Simulation summary

| formula | symmetry | system | method | remark | result |
|---|---|---|---|---|---|
| Ge₃Si₇C₂ | Cm | nitrogen dopant on a carbon site (NC) (next to 2 Ge and 2 Si), 1 in every 6 substituted | GFN1-xTB (tight binding) | doubtful: this method may have relaxed the cell to another structure than the given one | electronic DOS in a window of about ±0.4 eV centered on the Fermi energy 0.203 states/eV per atom |
| VTiTa₃C₅ | R3m | hafnium dopant on a tantalum site (Hf_Ta) (site 3 of 3), 1 in every 12 substituted | HSE03 | doubtful: the cells may differ in a second way, such as a distortion that only some of them made, so their differences needn't come from the stated change | electronic DOS in a window of about ±0.4 eV centered on the Fermi energy 0.255 states/eV per atom |
| AlMn₂Si | P4/mmm | neutral missing manganese atom (VMn), 32-atom host supercell | r2SCAN meta-GGA | doubtful | electronic DOS in a window of about ±0.4 eV centered on the Fermi energy 0.521 states/eV per atom; spin polarisation in the vicinity of the Fermi level -54.38 % |
| Ga6AlAsSb6 | R3m | neutral O interstitial, 42-atom cell | r2SCAN meta-GGA | - | electronic DOS in a window of about ±0.4 eV centered on the Fermi energy 0.124 states/eV per atom |
| Al₄Au₃La₂Ge | P4̄m2 | - | HSE06 hybrid DFT | - | electronic DOS in a window of about ±0.4 eV centered on the Fermi energy 0.317 states/eV per atom |
| Sn₄AuPd₃Ba₂ | P4̄m2 | - | r2SCAN meta-GGA | - | electronic DOS in a window of about ±0.4 eV centered on the Fermi energy 0.503 states/eV per atom |
| PtRh₄ | I4/m | - | r2SCAN meta-GGA | - | electronic DOS in a window of about ±0.4 eV centered on the Fermi energy 1.426 states/eV per atom |
| La7Ni16 | Fmm2 | Pt substituting for Ni (6-fold site), 1 in 32 | HSE06 hybrid DFT | - | electronic DOS in a window of about ±0.4 eV centered on the Fermi energy 0.393 states/eV per atom |